First-principles data

LaV4Fe8 (I4/mmm) | DFT-r2SCAN | plasma frequency ω_p 2.28 eV | rms band velocity at the Fermi level 2.54 ×10⁵ m/s | product of resistivity and mean free path 26.4 ×10⁻¹⁶ Ω m² | plasma frequency along the direction where it is lowest 2.07 eV | maximum plasma frequency 2.65 eV | ρ_0λ along the best axis 22.0 ×10⁻¹⁶ Ω m²
Mg3TaPt4 (P4/mmm) | DFT-r2SCAN | plasma frequency ω_p 5.68 eV | rms band velocity at the Fermi level 7.53 ×10⁵ m/s | product of resistivity and mean free path 12.4 ×10⁻¹⁶ Ω m² | plasma frequency along the direction where it is lowest 5.22 eV | maximum plasma frequency 5.90 eV | ρ_0λ along the best axis 11.7 ×10⁻¹⁶ Ω m²
ordered Hf0.75Ti0.25N (R-3m) | DFT-r2SCAN | plasma frequency ω_p 7.00 eV | rms band velocity at the Fermi level 8.03 ×10⁵ m/s | product of resistivity and mean free path 8.46 ×10⁻¹⁶ Ω m² | plasma frequency along the direction where it is lowest 6.59 eV | maximum plasma frequency 7.19 eV | ρ_0λ along the best axis 7.94 ×10⁻¹⁶ Ω m²
ordered Ta0.5Nb0.5Pd (Pmmm) | DFT-r2SCAN | plasma frequency ω_p 6.17 eV | rms band velocity at the Fermi level 5.49 ×10⁵ m/s | product of resistivity and mean free path 7.73 ×10⁻¹⁶ Ω m² | plasma frequency along the direction where it is lowest 6.04 eV | maximum plasma frequency 6.39 eV | ρ_0λ along the best axis 7.55 ×10⁻¹⁶ Ω m²